Simulation summary

- Li₂Mn₃O₈Sb [#12]: PBE formation enthalpy -1.75 eV per atom
- KO₃Sb [#62]: HSE06@PBE (remark: doubtful: a single step from semilocal orbitals may not be sound here) calculated direct band gap 0.563 eV
- Cl₃Ni₃P₃Te [#146], -0.8% uniaxial strain along [0001]: PBE+D3(BJ) average Poisson strain 0.196 %
- O₉RuSr₃TiZr [#156], -2.4% uniaxial strain along [0001]: PBEsol average Poisson strain 0.744 %